Computed values

| Compound | Symmetry | System | Theory | Remark | Result |
|---|---|---|---|---|---|
| WMoS4 | C2/m | sheet, 2 layers | HSE06@PBE | - | ionization potential 5.56 eV |
| ordered Mg<sub>0.25</sub>Cd<sub>0.25</sub>Zn<sub>0.5</sub>O | Amm2 | - | DFT (r2SCAN) | - | volume 13.5 Å³ per atom |
| hexagonal pentatantalum trisilicide | - | V<sub>Ta</sub><sup>0</sup> defect (8-fold site), 32-atom supercell, Ta-rich conditions | DFT-PBEsol | - | formation energy 1.97 eV |
| MgCd<sub>2</sub>SeTe<sub>2</sub>(010) | Cm | d<sub>slab</sub> = 11.2 Å | DFT-PBE | - | ionization potential 5.58 eV |
| BiSbI<sub>6</sub> | P312 | - | DFT (LDA) | doubtful: it includes the strain energy of another functional's geometry | formation energy -0.77 eV per atom |
| zinc-blende boron monophosphide | - | Si<sub>P</sub> defect, 1/27 substitution | LAK | doubtful: the moment doesn't fit the electron count, so bands are partly filled on this k-mesh | net spin moment of the cell 0.778 μB; largest spin moment on one atom 0.037 μB |
| Zn<sub>2</sub>HfO<sub>4</sub> | Fd-3m | Sc<sub>Hf</sub> defect, 1/4 substitution | DFT-PBE | - | lattice constant a 8.750 Å; mean distance from the doped site to its 4 nearest neighbours 2.007 Å; change in volume per atom -0.729 % |
| ordered In<sub>0.5</sub>Al<sub>0.5</sub>N | Cm | O<sub>N</sub> defect (next to 3 Al and 1 In), at a (10-10) biaxial strain of +1% (ordered structure's axes), site fraction 1/16 | DFT-PBEsol | - | substitution energy -1.58 eV |
| Nb<sub>3</sub>Mo<sub>4</sub> | C2/m | - | DFT-PBE | - | density of states within about 0.2 eV of the Fermi level 0.548 states/eV per atom |
| ordered Ga<sub>0.25</sub>Al<sub>0.75</sub>P<sub>0.75</sub>As<sub>0.25</sub>(11-20) | R3m | d<sub>slab</sub> = 9.7 Å | DFT (LDA) | - | mean distance to the nearest neighbour 2.340 Å; distance between the film's outermost nuclei 8.463 Å; shortest distance between two atoms 2.293 Å |
| CdS (cadmium monosulfide) | - | slab model of the (11-20) surface, ~8 Å thick, outermost S replaced by Te | HSE06@PBE | - | calculated band gap 2.56 eV |
| ordered Hf<sub>0.5</sub>Ti<sub>0.5</sub>C(110) | P4/mmm | d<sub>slab</sub> = 6.7 Å | DFT (r2SCAN) | - | calculated band gap 0.00 eV |